Calculated properties

C16H14CuIN2S3 (P-1) by HSE06 hybrid DFT -> calculated least direct gap 3.06 eV, calculated band gap with spin-orbit coupling 2.93 eV, calculated least direct gap with spin-orbit coupling 3.00 eV
MnPt₄Zn₃ (I4/mmm, No. 139) by r2SCAN + spin-orbit coupling -> magnetic anisotropy constant 2.07 MJ/m³, magnetic anisotropy energy 1.5 meV per magnetic atom
Pd₃PtBi₄ (Cm, No. 8) by r2SCAN meta-GGA -> electrons per atom (filled shells, Bi 6p) 3.0, band centre from the Fermi level (filled shells, Bi 6p) -3.58 eV
Tl₃La₂ScS₆ (C2/m, No. 12) by r2SCAN + spin-orbit coupling -> r2SCAN gap with the coupling 1.69 eV
Tl₄YCl₇ (C2/m, No. 12) by r2SCAN+rVV10 -> distance to the next valence band 0.26 eV
CaFeRuSi₂ (I4̄m2, No. 119) by r2SCAN meta-GGA -> bulk modulus 122 GPa
Ba₂Ir₂As₂N (P1̄, No. 2) by r2SCAN meta-GGA -> colour CIELAB (L*) 67, colour CIELAB (a*) 1, colour CIELAB (b*) 1, colour CIELAB (C*) 1
ScPtAs (F-43m) by r2SCAN meta-GGA -> nearest neighbours (Pt–As) 2.65 Å, nearest neighbours (Sc–Pt) 2.65 Å